Calculated properties

| Crystal | Case | Theory | Remark | Insertion energy relative to bulk Na [eV] |
|---|---|---|---|---|
| an extra Na atom in amorphous Ru37Ta37N26 | relaxed from the largest voids, mean over sites | RPBE on r²SCAN geometries | not checked against measurements; a learned potential made the glass | 1.58 |